chi-WCo<sub>3</sub>, Sn<sub>Co</sub> center, 1 out of 18
functional: GGA-PBEsol
DOS near E<sub>F</sub> (about ±0.4 eV): 0.883 states/eV per atom
net μ<sub>spin</sub> per cell: 0.000 Bohr magnetons
largest on-site spin moment: 0.000 Bohr magnetons

rhombohedral zirconium oxide (Zr<sub>5</sub>O<sub>8</sub>) (R-3m)
functional: MVS
DOS near E<sub>F</sub> (about ±0.4 eV): 0.216 states/eV per atom

monoclinic Ta<sub>4</sub>MoS<sub>3</sub>Se<sub>7</sub> (Cm), P<sub>S</sub> center (site 3 of 3), 1 out of 9
functional: rVV10
DOS near E<sub>F</sub> (about ±0.4 eV): 0.565 states/eV per atom

orthorhombic Sc<sub>4</sub>BiTe<sub>2</sub>S (Pmmm)
functional: r²SCAN
DOS near E<sub>F</sub> (about ±0.4 eV): 0.597 states/eV per atom

monoclinic intermetallic TiAl<sub>7</sub> (C2/m)
functional: HSE
DOS near E<sub>F</sub> (about ±0.4 eV): 0.400 states/eV per atom

rhombohedral HfTi<sub>4</sub>C<sub>2</sub>N<sub>3</sub> (R3m), V<sub>Ti</sub><sup>0</sup> center (site 4 of 4), 40-site supercell
functional: r²SCAN+SOC
DOS near E<sub>F</sub> (about ±0.4 eV): 0.274 states/eV per atom

tetragonal intermetallic CrFeCo<sub>2</sub> (P4/mmm), V<sub>Co</sub><sup>0</sup> center, 32-site supercell
functional: GGA-PBEsol
remark: doubtful
DOS near E<sub>F</sub> (about ±0.4 eV): 1.050 states/eV per atom
spin polarisation in the vicinity of the Fermi level: -37.69 %
net μ<sub>spin</sub> per cell: 10.47 Bohr magnetons
largest on-site spin moment: 1.915 Bohr magnetons

orthorhombic intermetallic SrAl (Cmcm)
functional: OFR2
DOS near E<sub>F</sub> (about ±0.4 eV): 0.740 states/eV per atom